DFT results

With RPBE//r²SCAN+rVV10, we obtain for the vacancy left by removing a top Cr atom (originally bonded to 5 F) and 3 F on (011̄2) CrF₃ at the fivefold site (simulation cell with a 1.27 nm² cross-section parallel to the surface) (remark: not checked against measurements; includes a rearrangement of the surface) a change in energy once the other metal atoms can change sites of -0.86 eV.